First-principles data

| Crystal | Space group | Case | Theory | Result |
|---|---|---|---|---|
| tetragonal ZnRh₃W₂ | P4/mmm | - | PBEsol | DOS within ~0.2 eV of EF 0.512 states/eV per atom; G_VRH 135.1 GPa; VRH Young's modulus 346.5 GPa; second-order elastic constant C11 514.4 GPa; second-order elastic constant C12 121.2 GPa; second-order elastic constant C13 192.5 GPa |
| famatinite (Cu₃SbS₄) | - | +2.4% (100) biaxial strain, out-of-plane dimension fixed | r2SCAN+SOC | DOS within ~0.2 eV of EF 0.198 states/eV per atom; energy relative to the unstrained structure 10.71 meV/atom; mean biaxial stress (tension positive) 3.582 GPa |
| tetragonal Cu₃IrTi₄ | P4mm | - | LAK | DOS within ~0.2 eV of EF 0.660 states/eV per atom |
| ReSi | P213 | - | LAK | DOS within ~0.2 eV of EF 0.610 states/eV per atom |
| hexagonal Zn₃Ti | P6₃/mmc | - | HSE06 | DOS within ~0.2 eV of EF 0.334 states/eV per atom |
| hexagonal NbS | P6̄m2 | - | r2SCAN-L | DOS within ~0.2 eV of EF 0.652 states/eV per atom; Fermi-surface average of vF 5.374 10⁵ m/s |
| trigonal Zr₃SSe₃Te₂ | P3m1 | - | BEEF-vdW | DOS within ~0.2 eV of EF 0.250 states/eV per atom |
| hexagonal TiBe₅ | P6/mmm | lattice fixed to that of Be₅Hf | rSCAN | DOS within ~0.2 eV of EF 0.319 states/eV per atom |